Calculated properties

formula	space group	case	method	remark	hole effective mass (harmonic mean over directions) [mₑ]
GeGaSbSe	P3m1, trigonal	two-dimensional crystal, 2-layer	DFT-LDA	-	0.186
MgAl2Se2S2	C2	-	SCAN	-	1.329
SrTeF6	C2/m, monoclinic	-	GGA-PBEsol	doubtful	1.152
YInSe2	R3m, rhombohedral	-	r²SCAN	-	0.255